Computed values

Mn4Fe2Pd2CoNi3 [I4mm] / SevenNet-l3i5 (machine-learned potential) / formation energy from the elements: -0.1 eV atom⁻¹
Co2 Pt1 [Cmcm] / DFT-PBEsol / volume: 12 Å³/atom